Calculations on Zn15Hf16RuO48 (P1) with HSE06 yield a theoretical fundamental gap including spin–orbit effects of 3.27 eV, a calculated density of 8.43 g cm⁻³ and an E_hull (compound itself excluded from the hull) of 80 meV atom⁻¹. Calculations on In8AlAs9 (Cmc21) with HSE06 yield a theoretical fundamental gap including spin–orbit effects of 0.60 eV. With HSEsol, we obtain for Mg4Cd4Zn7GeSe16 (P-4) a theoretical fundamental gap including spin–orbit effects of 0.73 eV, a calculated density of 4.85 g cm⁻³ and an E_hull (compound itself excluded from the hull) of 57 meV atom⁻¹. With r²SCANh, we obtain for W8Sb16O47S (P1, no. 1) a theoretical fundamental gap including spin–orbit effects of 2.00 eV. With HSE06, we obtain for Mg24HgZn7O32 (P4/mmm, no. 123) a theoretical fundamental gap including spin–orbit effects of 2.56 eV. With HSE06, we obtain for ordered MgIn0.25Ga1.75Te4 (P-4, no. 81) a theoretical fundamental gap including spin–orbit effects of 1.98 eV. Calculations on Mg17RuMo6O36 (P1, no. 1) with HSE06 yield a theoretical fundamental gap including spin–orbit effects of 1.60 eV, a calculated density of 4.42 g cm⁻³ and an E_hull (compound itself excluded from the hull) of 78 meV atom⁻¹. Calculations on Na2Ba4Ca3MgB6N12 (Cm) with HSE06 yield a theoretical fundamental gap including spin–orbit effects of 3.48 eV. Calculations on LiAgZn4Al2O8 (P2_1, no. 4) with HSE06 yield a theoretical fundamental gap including spin–orbit effects of 2.73 eV. Calculations on Mg8Cd15Zn8PtO32 (C2/m, no. 12) with r²SCANh yield a theoretical fundamental gap including spin–orbit effects of 0.97 eV, a calculated density of 7.20 g cm⁻³ and an E_hull (compound itself excluded from the hull) of 102 meV atom⁻¹. Calculations on Mg8Cd8Sn16P31N (P1, no. 1) with HSEsol yield a theoretical fundamental gap including spin–orbit effects of 1.43 eV, a calculated density of 4.26 g cm⁻³ and an E_hull (compound itself excluded from the hull) of 42 meV atom⁻¹. Calculations on Mg12Zn3AlSe16 (R3m, no. 160) with r2SCAN yield a theoretical fundamental gap including spin–orbit effects of 0.88 eV.